Simulation summary

crystal & method & remark & result \\
\hline
TaCuTi glass (atomic ratio Ta:Cu:Ti = 79:15:6) & r2SCAN meta-GGA & a learned potential made the glass; some cells are partly ordered & phonon heat capacity Cv(100 K) in the harmonic approximation 0.118 J/g·K; phonon heat capacity Cv(150 K) in the harmonic approximation 0.138 J/g·K; phonon heat capacity Cv(200 K) in the harmonic approximation 0.147 J/g·K; phonon heat capacity Cv(250 K) in the harmonic approximation 0.152 J/g·K; phonon heat capacity Cv(300 K) in the harmonic approximation 0.154 J/g·K; phonon heat capacity Cv(400 K) in the harmonic approximation 0.157 J/g·K \\
amorphous Al-Ta-Zr-Si-O (cation ratio Al:Ta:Zr:Si = 40:37:18:5) & r2SCAN+rVV10 & a learned potential made the glass & phonon heat capacity Cv(100 K) in the harmonic approximation 0.154 J/g·K; phonon heat capacity Cv(150 K) in the harmonic approximation 0.240 J/g·K; phonon heat capacity Cv(200 K) in the harmonic approximation 0.311 J/g·K; phonon heat capacity Cv(250 K) in the harmonic approximation 0.366 J/g·K; phonon heat capacity Cv(300 K) in the harmonic approximation 0.409 J/g·K; phonon heat capacity Cv(400 K) in the harmonic approximation 0.467 J/g·K \\
amorphous Si64Zr17Ca10Al9 oxynitride with 28% N & r2SCAN+rVV10 & a learned potential made the glass & phonon heat capacity Cv(100 K) in the harmonic approximation 0.221 J/g·K; phonon heat capacity Cv(150 K) in the harmonic approximation 0.354 J/g·K; phonon heat capacity Cv(200 K) in the harmonic approximation 0.466 J/g·K; phonon heat capacity Cv(250 K) in the harmonic approximation 0.559 J/g·K; phonon heat capacity Cv(300 K) in the harmonic approximation 0.634 J/g·K; phonon heat capacity Cv(400 K) in the harmonic approximation 0.745 J/g·K \\
CoSiB glass (atomic ratio Co:Si:B = 68:20:12) & r2SCAN meta-GGA & a learned potential made the glass; some cells are partly ordered & phonon heat capacity Cv(500 K) in the harmonic approximation 0.501 J/g·K; phonon heat capacity Cv(600 K) in the harmonic approximation 0.509 J/g·K \\
Si29.3Ca13.2O28.7N28.7 glass & r2SCAN+rVV10 & a learned potential made the glass & phonon heat capacity Cv(500 K) in the harmonic approximation 0.913 J/g·K; phonon heat capacity Cv(600 K) in the harmonic approximation 0.966 J/g·K \\
amorphous Mo47N33Ti20 & r2SCAN meta-GGA & a learned potential made the glass & phonon heat capacity Cv(100 K) in the harmonic approximation 0.166 J/g·K; phonon heat capacity Cv(150 K) in the harmonic approximation 0.239 J/g·K; phonon heat capacity Cv(200 K) in the harmonic approximation 0.288 J/g·K; phonon heat capacity Cv(250 K) in the harmonic approximation 0.321 J/g·K; phonon heat capacity Cv(300 K) in the harmonic approximation 0.345 J/g·K; phonon heat capacity Cv(400 K) in the harmonic approximation 0.373 J/g·K \\
In12.8Sn12.1Si10.6O64.5 glass & r2SCAN+rVV10 & a learned potential made the glass & phonon heat capacity Cv(500 K) in the harmonic approximation 0.509 J/g·K; phonon heat capacity Cv(600 K) in the harmonic approximation 0.531 J/g·K \\
amorphous Zn-Al-Si-Sn-O (cation ratio Zn:Al:Si:Sn = 57:18:18:7) & r2SCAN+rVV10 & a learned potential made the glass & phonon heat capacity Cv(100 K) in the harmonic approximation 0.233 J/g·K; phonon heat capacity Cv(150 K) in the harmonic approximation 0.343 J/g·K; phonon heat capacity Cv(200 K) in the harmonic approximation 0.429 J/g·K; phonon heat capacity Cv(250 K) in the harmonic approximation 0.496 J/g·K; phonon heat capacity Cv(300 K) in the harmonic approximation 0.547 J/g·K; phonon heat capacity Cv(400 K) in the harmonic approximation 0.617 J/g·K \\
FeCoBP glass (atomic ratio Fe:Co:B:P = 55:18:8:19) & r2SCAN meta-GGA & a learned potential made the glass & phonon heat capacity Cv(100 K) in the harmonic approximation 0.241 J/g·K; phonon heat capacity Cv(150 K) in the harmonic approximation 0.339 J/g·K; phonon heat capacity Cv(200 K) in the harmonic approximation 0.397 J/g·K; phonon heat capacity Cv(250 K) in the harmonic approximation 0.432 J/g·K; phonon heat capacity Cv(300 K) in the harmonic approximation 0.454 J/g·K; phonon heat capacity Cv(400 K) in the harmonic approximation 0.479 J/g·K \\
amorphous Ni57Zr35Si8 & r2SCAN meta-GGA & a learned potential made the glass & phonon heat capacity Cv(100 K) in the harmonic approximation 0.227 J/g·K; phonon heat capacity Cv(150 K) in the harmonic approximation 0.289 J/g·K; phonon heat capacity Cv(200 K) in the harmonic approximation 0.319 J/g·K; phonon heat capacity Cv(250 K) in the harmonic approximation 0.335 J/g·K; phonon heat capacity Cv(300 K) in the harmonic approximation 0.345 J/g·K; phonon heat capacity Cv(400 K) in the harmonic approximation 0.355 J/g·K \\
amorphous Al77La18Si5 oxide & r2SCAN+rVV10 & a learned potential made the glass & phonon heat capacity Cv(100 K) in the harmonic approximation 0.204 J/g·K; phonon heat capacity Cv(150 K) in the harmonic approximation 0.329 J/g·K; phonon heat capacity Cv(200 K) in the harmonic approximation 0.436 J/g·K; phonon heat capacity Cv(250 K) in the harmonic approximation 0.524 J/g·K; phonon heat capacity Cv(300 K) in the harmonic approximation 0.592 J/g·K; phonon heat capacity Cv(400 K) in the harmonic approximation 0.687 J/g·K \\
GaSbTeSe glass (atomic ratio Ga:Sb:Te:Se = 17:27:50:6) & r2SCAN+rVV10 & a learned potential made the glass & phonon heat capacity Cv(100 K) in the harmonic approximation 0.176 J/g·K; phonon heat capacity Cv(150 K) in the harmonic approximation 0.198 J/g·K; phonon heat capacity Cv(200 K) in the harmonic approximation 0.207 J/g·K; phonon heat capacity Cv(250 K) in the harmonic approximation 0.211 J/g·K; phonon heat capacity Cv(300 K) in the harmonic approximation 0.214 J/g·K; phonon heat capacity Cv(400 K) in the harmonic approximation 0.217 J/g·K \\
AsSbTeSe glass (atomic ratio As:Sb:Te:Se = 35:31:13:21) & r2SCAN+rVV10 & a learned potential made the glass & phonon heat capacity Cv(100 K) in the harmonic approximation 0.195 J/g·K; phonon heat capacity Cv(150 K) in the harmonic approximation 0.224 J/g·K; phonon heat capacity Cv(200 K) in the harmonic approximation 0.237 J/g·K; phonon heat capacity Cv(250 K) in the harmonic approximation 0.244 J/g·K; phonon heat capacity Cv(300 K) in the harmonic approximation 0.248 J/g·K; phonon heat capacity Cv(400 K) in the harmonic approximation 0.251 J/g·K \\
CoZrB glass (atomic ratio Co:Zr:B = 86:8:6) & r2SCAN meta-GGA & a learned potential made the glass & phonon heat capacity Cv(100 K) in the harmonic approximation 0.229 J/g·K; phonon heat capacity Cv(150 K) in the harmonic approximation 0.307 J/g·K; phonon heat capacity Cv(200 K) in the harmonic approximation 0.348 J/g·K; phonon heat capacity Cv(250 K) in the harmonic approximation 0.372 J/g·K; phonon heat capacity Cv(300 K) in the harmonic approximation 0.386 J/g·K; phonon heat capacity Cv(400 K) in the harmonic approximation 0.402 J/g·K \\
Ta19.6Ba4.7Zr4.1Ge3.2O68.4 glass & r2SCAN+rVV10 & a learned potential made the glass & phonon heat capacity Cv(500 K) in the harmonic approximation 0.373 J/g·K; phonon heat capacity Cv(600 K) in the harmonic approximation 0.386 J/g·K \\
Si37.1La3.2O20.9N38.8 glass & r2SCAN+rVV10 & a learned potential made the glass & phonon heat capacity Cv(500 K) in the harmonic approximation 0.826 J/g·K; phonon heat capacity Cv(600 K) in the harmonic approximation 0.883 J/g·K \\